DFT results

Q: What does PBEsol on HSE06 geometries give for a Si dangling bond (backed by one Ge, one O and one Si) (charge +1; 0.9 Å into the Si0.75Ge0.25 from the Si0.75Ge0.25/SiO2 interface at the channel's upper face; nearest its centre are Si at 0.0 Å, O at 1.6 Å and Si at 2.3 Å) in a stack of HfO<sub>2</sub>/SiO<sub>2</sub> bilayer on (001)-oriented Si<sub>0.75</sub>Ge<sub>0.25</sub> epitaxially strained to the Si lattice (remark: atoms' shifts narrowly missed their lab check; one small model of the interface; the alloy is an ordered stand-in)?
A: The initial-state Si 2p binding-energy shift caused by the defect (one atom 3.9 Å from the defect's centre, the highest in value of 3 sorts there) is 0.36 eV and the initial-state Si 2p binding-energy shift caused by the defect (mean over 2 atoms 4.0 Å from the defect's centre) is 0.27 eV.

Task: estimate the PBEsol on HSE06 geometries result for interstitial O (charge 0; 6.2 Å into the amorphous SiO2 from the interface; nearest its centre are O at 0.0 Å, Si at 1.6 Å and Si at 1.6 Å) in a stack of HfO<sub>2</sub> (orthorhombic, (100) orientation) on SiO<sub>2</sub> (amorphous) (remark: atoms' shifts narrowly missed their lab check; one small model of the interface).
Answer: initial-state Si 2p binding-energy shift caused by the defect (mean over 2 atoms 1.6 Å from the defect's centre) -0.06 eV, initial-state O 1s binding-energy shift caused by the defect (one atom 2.4 Å from the defect's centre) 0.99 eV, initial-state O 1s binding-energy shift caused by the defect (mean over 2 atoms 2.6 Å from the defect's centre, the lower in value of 2 sorts there) -0.07 eV, initial-state O 1s binding-energy shift caused by the defect (one atom 2.6 Å from the defect's centre, the higher in value of 2 sorts there) 0.17 eV, initial-state O 1s binding-energy shift caused by the defect (one atom 2.7 Å from the defect's centre) 0.13 eV and initial-state O 1s binding-energy shift caused by the defect (one atom 2.8 Å from the defect's centre) -0.04 eV